Computed values

Formula, Case, Theory, Remark, Result
formation of cyclo[CH2CH2CHCHCH]* and H* from cyclo[CH2CH2CH2CHCH]* on the Ir(100) facet, -, rev-vdW-DF2, not checked against measurements, reaction energy (each species adsorbed separately) -0.48 eV
amorphous carbon-doped silicon oxide (SiCOH) with a methyl/Si molar ratio of unity (represented by Si22C22O33H66), "reaction Si-CH3 + H2S → Si-SH + CH4 of one molecule with one Si-CH3 bond, at one 1.84 Å Si–C linkage selected for a low-energy saddle point, target Si bonded to 3 O and 1 C, leaving C to 3 H and 1 Si, with Si–C–X angles of 111°, 111° and 112°", rev-vdW-DF2 on r2SCAN+rVV10 geometries, the same calculation in r2SCAN+rVV10 missed its lab check on reaction energies; the glass is a bond-switching model, "reaction energy (from the free gas and the empty glass, with the by-product removed to the gas, negative if favourable) -0.65 eV"